## hexagonal Ir₃Re (space group P6₃/mmc)
DFT-HSE06 results
remark: doubtful: it includes the strain energy of another functional's geometry
ΔE_f: -0.15 eV per atom

## tetragonal Ca₄AsSbO (space group I4mm), -0.8% biaxial strain in the (100) plane
DFT-r2SCAN results
remark: without LO-TO splitting
highest Γ-point phonon frequency: 401 cm⁻¹

## ZrIr2Pd (space group P4/mmm)
DFT-PBEsol results
atomic volume: 15.3 Å³/atom

## orthorhombic Cd₄MgSeTe₄ (space group Imm2)
HISS results
atomic volume: 33.0 Å³/atom